First-principles data

## bare TiN(100), reaction RuO4 → RuO3* + O* at a full inhibitor layer of trichloro(propyl)silane (bound by Si(nPr)Cl3 → SiC3H7Cl2* + Cl*; 1.7 per nm²), 1.78 nm² cell
r2SCAN+rVV10 results
partial charge of the reacting Ti atom at the transition state from Bader analysis: 1.98 e
partial charge of the reacting Ru atom at the transition state from Bader analysis: 1.60 e
partial charge of the reacting O atom at the transition state from Bader analysis: -0.97 e